First-principles data

Q: What does PET-OMat-S (machine-learned potential) give for Sc5AgSe8 (#216)?
A: The energy of formation is -1.5 eV per atom.